Calculations on NiLa (Cmcm) with r2SCAN+rVV10 yield a density of 7.37 g/cm³, an energy above competing phases of -11 meV/atom, a cohesive energy of 4.82 eV/atom and a states at Fermi level of 0.78 per eV per atom.
Calculations on Zn31PbO16S16 (C2) with r2SCANh yield a calculated band gap of 1.98 eV.
With DFT-HSE06, we obtain for ZnHgMg2Se4 (I-42m) a calculated least direct gap of 2.09 eV and a calculated band gap with spin-orbit coupling of 1.96 eV.
With r2SCANh, we obtain for SnHg3Mg8S12 (P1) a calculated least direct gap of 2.11 eV, a calculated band gap with spin-orbit coupling of 1.79 eV, a density of 3.75 g/cm³ and an energy above competing phases of 73 meV/atom.
Calculations on TaCu24P7Se16S16 (Cm) with r2SCANh yield a net moment of 0.00 μB/atom.
With DFT-r2SCAN, we obtain for a neutral V_{S} center in Ga2TeS2 (I41md) (in the sulfur-rich limit) a defect formation energy of 2.64 eV.
Calculations on the (10-10) surface of IrFe3Ti2 (P63/mmc) (slab: large) with RPBE yield an adsorption energy of O by RPBE of -2.559 eV.
With DFT-r2SCAN, we obtain for Mn10Si3Sb3 (P-62m) a calculated band gap of 0.00 eV.
Calculations on Pr3Sn (Pm-3m) with DFT-r2SCAN yield a density of 7.24 g/cm³, an energy above competing phases of 21 meV/atom and a states at Fermi level of 1.24 per eV per atom.
With DFT-r2SCAN, we obtain for Ga2Ti6O (P-3m1) a surface energy of the lowest termination of the easiest face of 1.70 J/m² and a work function of the lowest termination of the easiest face of 4.40 eV.
Calculations on the (011) surface of Sm3TaO7 (Cmcm) with DFT-r2SCAN yield a surface energy of 1.03 J/m2.
With r2SCAN+rVV10, we obtain for RhIn15Se16S8 (P1) a net moment of 0.00 μB/atom.
Calculations on GaTi2C MAX phase (P63/mmc) with DFT-PBEsol yield a volume of 13.3 Å³/atom.
With r2SCAN+rVV10, we obtain for Th3P4-type U3As4 (I-43d) a density of 10.72 g/cm³, an energy above competing phases of -22 meV/atom, a cohesive energy of 5.37 eV/atom and a states at Fermi level of 0.45 per eV per atom.
With r2SCAN+rVV10, we obtain for Cr5Se8 (C2/m) a net moment of 1.08 μB/atom.
Calculations on Pd4KCs7I24 (I-42m) (spin polarization neglected) with HSEsol yield a volume of 40.0 Å³/atom.
With DFT (LDA), we obtain for the (021) surface of In2PdLa (Cmcm) a surface energy of 1.07 J/m2.
With r2SCAN, against HSE06's band edges, we obtain for a B_{Si} center in LTA-type zeolite SiO2 a defect's acceptor level, above the valence-band top of 3.51 eV, a defect's deepest level, from the nearer band edge of 3.51 eV, a peak of the defect's emission of 2.30 eV and a defect's classical barrier to capture of 0.84 eV.
With DFT-r2SCAN, we obtain for AlYC (P4/nmm) an energy of formation of -0.43 eV/atom.
Calculations on cubic ZrO2 (Fm-3m) with DFT-r2SCAN yield a density of 6.21 g/cm³, an energy above competing phases of 56 meV/atom and a cohesive energy of 7.46 eV/atom. When it is measured, the density is 5.89 g/cm³ (cubic, single crystal). When ZrO2 (phase not stated) is measured, the cohesive energy is 7.7 eV per atom (heat of atomization, solid oxide).
With r2SCAN+rVV10, we obtain for ZrLi4O4 (Cmcm) a density of 3.23 g/cm³, an energy above competing phases of 64 meV/atom and a cohesive energy of 5.26 eV/atom. When ZrLi4O4 (monoclinic, Cc) is measured, the density is 3.86 g/cm³.
Calculations on chalcopyrite ZnSiP2 (I-42d) with r2SCAN+rVV10 yield a density of 3.44 g/cm³, an energy above competing phases of -161 meV/atom and a cohesive energy of 3.80 eV/atom. Measurements on it find a density of 3.35 g/cm³ (298 K, pycnometry).
With r2SCAN+U, scaled to measurement, we obtain for CdHgMg2S4 (I-42m) an energy of Mn²⁺'s emission from r2SCAN+U of 2.14 eV.
With r2SCAN+rVV10, we obtain for Nb3SbTe3 (P63/m) a bulk modulus of 71 GPa.
Calculations on Mn6Si2B (P-62m) with DFT-r2SCAN yield a volume of 12.0 Å³/atom.
With DFT-r2SCAN, we obtain for M-fergusonite NbErO4 an electronic permittivity of 4.51, a lowest optical vibration at Γ of 118 cm⁻¹ and a highest vibration at Γ, with the longitudinal shift of 845 cm⁻¹.
Calculations on InNaGeSe4 (I-4) with r2SCAN+rVV10, without spin-orbit coupling, averaged at 300 K, over all directions yield a mean hole mass of 1.63 mₑ.
With DFT-r2SCAN, we obtain for Pd2Ni5 (Ibam) an energy of formation of 0.10 eV/atom.
Calculations on Hg3BO7P (Pna21) with DFT-r2SCAN yield a net moment of 0.00 μB/atom.
Calculations on double perovskite NbAlSr2O6 with DFT-r2SCAN yield an energy of formation of -3.29 eV/atom.
Calculations on Ag4Y5La (P4/mmm) with DFT-r2SCAN yield a density of 6.43 g/cm³, an energy above competing phases of 19 meV/atom, a cohesive energy of 3.84 eV/atom and a states at Fermi level of 0.80 per eV per atom.
Calculations on the (10-11) surface of Zn2Ni3SbO8 (C2/m) with DFT-r2SCAN yield a surface energy of 1.40 J/m2.